DFT results

LAK on r2SCAN geometries predicts that a Zn atom (bonded to 4 O; to 5 O without the defect; 3.69 Å from the defect) at interstitial H (charge +1; as a hydroxyl; nearest metals Zn at 2.4 Å, In at 2.6 Å, In at 2.7 Å, Ga at 2.9 Å and In at 3.4 Å) in amorphous InGaZnO4 of low density (5.53 g/cm³) (remark: such values missed their lab check; a learned potential made the glass; includes a lasting rearrangement of the glass) has a quadrupole coupling C_Q of ⁶⁷Zn of 18.0 MHz.
transition-state theory on rev-vdW-DF2//r2SCAN+rVV10 gives the reaction Ru(tmm)(CO)3 → Ru(tmm)(CO)2* + CO* (Ru(tmm)(CO)3 = tricarbonyl(trimethylenemethane)ruthenium) at a full inhibitor layer of trimethylamine (bound by NMe3 → C3H8N* + ½ H2; 3.2 per nm²) on clean Ru(0001) (1.57 nm² cell, gas at 10 Pa) (remark: not checked against measurements; from a constrained structure, not a true saddle; other bonds change too; the inhibitors move aside, over an unknown barrier; the top may be a constrained point on the way into the layer; with estimated vibrations) a log10 of the rate constant of the reaction from the adsorbed state in s⁻¹ (250 °C) of -1.0.
r2SCAN+rVV10 gives In(acac)3 adsorbed on α-cristobalite SiO2(101) with 4.9 single silanols per nm² (coverage 0.61 per nm², intact) a shortest hydrogen bond (O-H···O, from the surface's H to the acceptor) of 1.69 Å, a largest change in In-O bond length on adsorption of 0.039 Å and a largest change in C-O bond length on adsorption of 0.019 Å.
ωB97M-V//r2SCAN+rVV10 gives NF3 adsorbed on β-Si3N4(0001) with 6.0 NH2 and 6.0 NH per nm² (coverage 0.67 per nm², intact) (remark: not checked against measurements) an adsorption energy (negative if bound) of -0.28 eV.
vdW-DF2 gives (1,5-cyclooctadiene)dimethylplatinum adsorbed on bare Cu(111) (coverage 1.14 per nm², intact) (remark: the same calculation in r2SCAN+rVV10 missed its lab check) an adsorption energy (negative if bound) of -0.71 eV.
ωB97M-V//ωB97X-D3(BJ) gives the gas-phase dissociative electron attachment e⁻ + MoCp2Me → MoCpMe⁻ + Cp (remark: not checked against measurements) a thermochemical threshold energy at 0 K of 3.68 eV.
r2SCAN+rVV10 + harmonic transition-state theory on rescaled r2SCAN geometries and vibrations gives O migration by the interstitial mechanism in Mo (Im-3m) (under 1 bar each of H2O and H2, as if the solution stayed dilute and no compound formed) (remark: the same calculation in r2SCAN missed its lab check on diffusivities; in at least one functional the barrier is too small to resolve; rough, as the barrier is comparable to kT) a log10 of the permeability in atoms/(m s) (100 °C) of -7.5, a log10 of the permeability in atoms/(m s) (400 °C) of 4.8 and a log10 of the permeability in atoms/(m s) (800 °C) of 10.7.
ωB97M-V/SMD//B3LYP-D4 with 12 explicit outer waters gives aqueous HCl (singlet) (remark: a species often fell apart among outer waters) a total intrinsic atomic orbital charge on the outer waters of 0.17 e.
rev-vdW-DF2 gives Ir(acac)3 adsorbed on Al/Ir-terminated IrAl(110) (acac: acetylacetonate) (remark: this method missed its lab check on binding energies) a harmonic free energy of adsorption at 10 Pa (200 °C) of 0.45 eV, a harmonic free energy of adsorption at 10 Pa (300 °C) of 0.81 eV and a harmonic free energy of adsorption at 10 Pa (400 °C) of 1.17 eV.
DFT (r2SCAN) gives S substituting for Mo at the coincidence interface of tetragonal MoSi2(110) with Si-terminated 3C-SiC(111) (one solute atom per 0.71 nm², matched at 4:9 surface cells, rotated by 0.1°, SiC strained by -2% and -2.3%) (remark: this method missed its lab check; an idealized interface, with no sites tried inside the SiC) a Rice-Wang change in the work of separation per solute atom (negative if embrittling) (solute on the MoSi2 fracture surface) of -1.63 eV and a change in the work of separation per area (solute on the MoSi2 fracture surface) of -0.37 J/m².
RPBE predicts that a single Co adatom on Ta(110) with Sn in a quarter of its top layer (remark: the same calculation in r2SCAN+rVV10 missed its lab check on metal adatoms; functionals disagree on its spin; the added element's arrangement is assumed) has an adsorption energy from the free atom (negative if bound) of -3.918 eV.
DFT (r2SCAN) gives a Ga atom (bonded to 4 O; 3.65 Å from the defect) at an O vacancy (charge 0; the missing O was bonded to 1 In, 1 Ga and 2 Zn; nearest metals In at 1.5 Å, Ga at 1.8 Å, Zn at 1.8 Å, Zn at 2.8 Å and Ga at 3.7 Å) in amorphous indium gallium zinc oxide with an atomic ratio of In:Ga:Zn = 2:1:1 (remark: such values missed their lab check; a learned potential made the glass) a quadrupole coupling C_Q of ⁷¹Ga of 14.3 MHz and a field-gradient asymmetry η of 0.41.